First-principles data

Calculations on Sc4AgZn2Al in No. 12 (R-3m site ordering) with PBEsol yield a D(E) averaged from about 0.4 eV below to about 0.4 eV above EF of 0.810 states/eV per atom.
With PBEsol, we obtain for Mg2Pt4AlGa3 in C2 a D(E) averaged from about 0.4 eV below to about 0.4 eV above EF of 0.349 states/eV per atom and a relative energy vs. Fmm2 ordering of -0.458 meV per atom.
With v2-sregTM, we obtain for V8Ga4BC3 in R3m (+1.6% biaxial strain in the (0001) plane, other dimensions held) a D(E) averaged from about 0.4 eV below to about 0.4 eV above EF of 0.562 states/eV per atom.
With LDA, we obtain for Ge3Sn4C5 in P3m1 a D(E) averaged from about 0.4 eV below to about 0.4 eV above EF of 0.241 states/eV per atom.